| formula | system | theory | remark | result |
|---|---|---|---|---|
| bare W(110) | Cl atom (bonded to 3 W of the surface; one of 3 alike) of reacted InCl3 (split into In (on W) and 3 × Cl (on W)), coverage 0.88 per nm² | RPBE ΔSCF on r2SCAN+rVV10 geometries | not checked against measurements; other products may be lower | ΔBE(Cl 2p3/2) vs. Cl bonded to In in InCl3(g) (adsorbate-free surface work function Φ added) -1.52 eV |
| bare θ-TaN(0001), ending in Ta | Cl atom (bonded to 3 Ta of the surface) of reacted MoO2Cl2 (split into ClMo (on Ta), 2 × O (on Ta) and Cl (on Ta)), adsorption density 1.12 nm⁻² | PBEsol ΔSCF on r2SCAN+rVV10 geometries | not checked against measurements; the surface is metastable, as it has a lower form; other products may be lower | ΔBE(Cl 2p3/2) vs. Cl bonded to Mo in MoO2Cl2(g) (adsorbate-free surface work function Φ added) -1.22 eV |